Ge2As2Te5 in P-3m1, No. 164, +0.8% equibiaxial strain in (0001) / rev-vdW-DF2 / volume 27.8 Å³ per atom
FeCoB2 in Pmn21, No. 31, -1% equibiaxial strain in (010) / SevenNet-0 (machine-learned potential) / volume 7.8 Å³ per atom
Pb4S3Se in Cmmm, No. 65 / GGA-PBE / volume 27.8 Å³ per atom
TiGeSi2N4O2 in P1, No. 1, under uniaxial strain of -1% in the [010] direction / GGA-PBEsol / volume 13.5 Å³ per atom